First-principles data

barium niobium rhodium oxide BaNbRhO6 [P312]
functional: PBEsol
remark: without LO-TO splitting
ω_max(Γ): 690 cm-1

Fe-Pd compound FePd3 [I4/mmm]
functional: PET-OMat-S (machine-learned potential)
remark: without LO-TO splitting
ω_max(Γ): 205 cm-1

Sc-Pt-Cu-Ga compound Sc4PtCu2Ga [R-3m]
functional: PBEsol
remark: without LO-TO splitting
ω_max(Γ): 244 cm-1

Cu-Zn-Al compound Cu3ZnAl2 [Imma]
functional: PET-OMAD-S (machine-learned potential)
remark: without LO-TO splitting
ω_max(Γ): 338 cm-1

CaZrO3 (calcium zirconium trioxide) [R3c]
functional: PBEsol
remark: without LO-TO splitting
ω_max(Γ): 761 cm-1

ordered Ga0.4Al0.6P0.2As0.8 [Imm2]
functional: PET-MAD-S 1.6 (machine-learned potential)
remark: without LO-TO splitting
ω_max(Γ): 423 cm-1

Cr-Ni-Zn compound CrNi5Zn4 [P4/mmm]
functional: MACE-MPA-0 (machine-learned potential)
remark: without LO-TO splitting
ω_max(Γ): 249 cm-1

Ca-Cu-Al compound CaCuAl [I4/mmm]
functional: MACE-MPA-0 (machine-learned potential)
remark: without LO-TO splitting
ω_max(Γ): 284 cm-1

HfZrN2 [P-6m2]
functional: MACE-MPA-0 (machine-learned potential)
remark: without LO-TO splitting
ω_max(Γ): 605 cm-1

Ca-Au-Ga-Al compound CaAu2GaAl [I-4m2]
functional: PBEsol
remark: without LO-TO splitting
ω_max(Γ): 257 cm-1

molybdenum nitride Mo3N2 [R-3m]
functional: SevenNet-0 (machine-learned potential)
remark: without LO-TO splitting
ω_max(Γ): 582 cm-1

Nb-Mn-Fe-Al compound NbMnFeAl [F-43m]
functional: SevenNet-0 (machine-learned potential)
remark: without LO-TO splitting
ω_max(Γ): 328 cm-1

tungsten molybdenum aluminum nitride WMo2AlN4 [P3m1]
functional: MACE-MPA-0 (machine-learned potential)
remark: without LO-TO splitting
ω_max(Γ): 656 cm-1

Cs2Cu2SSe [Amm2]
functional: PET-OMat-S (machine-learned potential)
remark: without LO-TO splitting
ω_max(Γ): 389 cm-1

MoAlN2 [P3m1]
functional: SevenNet-l3i5 (machine-learned potential)
remark: without LO-TO splitting
ω_max(Γ): 732 cm-1

cesium potassium cadmium phosphide Cs2K2CdP2 [R-3m]
functional: SevenNet-0 (machine-learned potential)
remark: without LO-TO splitting
ω_max(Γ): 325 cm-1

Ti-Nb-Ir compound Ti5NbIr6 [Immm]
functional: MACE-MPA-0 (machine-learned potential)
remark: without LO-TO splitting
ω_max(Γ): 299 cm-1

palladium silver fluoride PdAg2F5 [C2/c]
functional: PBEsol
remark: without LO-TO splitting
ω_max(Γ): 524 cm-1

Nb4VGa3 [I4/mcm]
functional: PBEsol
remark: without LO-TO splitting
ω_max(Γ): 322 cm-1

barium magnesium yttrium oxide BaMgY2O5 [Immm]
functional: PBEsol
remark: without LO-TO splitting
ω_max(Γ): 845 cm-1

Hf4SnS10 [C2/m]
functional: PET-OMAD-S+D3(BJ) (machine-learned potential)
remark: without LO-TO splitting
ω_max(Γ): 338 cm-1

Cs2GeSeTe [P21/m]
functional: SevenNet-0 (machine-learned potential)
remark: without LO-TO splitting
ω_max(Γ): 250 cm-1

Au-Zn compound Au5Zn2 [C2/c]
functional: SevenNet-0 (machine-learned potential)
remark: without LO-TO splitting
ω_max(Γ): 159 cm-1

Y4AuCu2Zn [R-3m]
functional: PET-OMAD-S (machine-learned potential)
remark: without LO-TO splitting
ω_max(Γ): 164 cm-1